DFT results

Task: estimate the DFT-r2SCAN result for BaMnGe (P4/nmm).
Answer: magnetisation μ0M in r2SCAN 0.00 T

Q: What does DFT-r2SCAN give for CrF3 (chromium(III) fluoride) (R-3)?
A: The magnetisation μ0M in r2SCAN is 0.67 T.

Q: What does DFT-r2SCAN give for NaCa3RuO6 (R-3c)?
A: The magnetisation μ0M in r2SCAN is 0.00 T.

Q: What does DFT-r2SCAN give for AuCrTe2 (R-3m)?
A: The magnetisation μ0M in r2SCAN is 0.00 T.

Task: estimate the DFT-r2SCAN result for Cd2CrOsO6 (R3).
Answer: magnetisation μ0M in r2SCAN 0.00 T

Task: estimate the DFT-r2SCAN result for RbFeF4 (rubidium tetrafluoroferrate(III)) (P-6m2).
Answer: magnetisation μ0M in r2SCAN 0.00 T

Task: estimate the DFT-r2SCAN result for CrMoF6 (R-3).
Answer: magnetisation μ0M in r2SCAN 0.00 T

Q: What does DFT-r2SCAN give for ilmenite-type sodium manganese trichloride?
A: The magnetisation μ0M in r2SCAN is 0.00 T.